Computed values

At the r2SCAN level, Ge segregated at the Σ9 (114)[1-10] symmetric tilt grain boundary in bcc Mo (one solute atom per 0.84 nm²) (remark: not checked against measurements) shows a surface segregation energy from a substitutional site in bulk Mo, solute at its most stable site on either fracture surface (negative if bound) of -2.38 eV.